Calculated properties

| Formula | Functional | Remark | Stretched N-Si bond length in the TS geometry (bond breaking) [Å] | Imaginary frequency of the transition state (magnitude, rigid slab) [1/cm] | net QTAIM charge on the adsorbate in the transition state [e] | ΔE_ZPE‡ for the forward reaction [eV] |
|---|---|---|---|---|---|---|
| reaction [CH3][N]1[Si]2[N]([CH3])[C]12[CH3]* → cyclo[C(CH3)(NCH3)N(CH3)Si]* on Ni/Si-terminated NiSi(010) (axes b < a < c) | rev-vdW-DF2 | further bonds break past the saddle | 2.48 | 86 | 0.29 | -0.02 |